{"compound": "2H-WSeS", "space_group": "P63mc", "system": "carriers: holes", "method": "PBEsol, with HSE06's band energies", "acoustic-phonon contribution to the hole resistivity, to the nearest 5% [%]": 55, "hole DOS effective mass from the HSE06 band structure [m_0]": 0.69}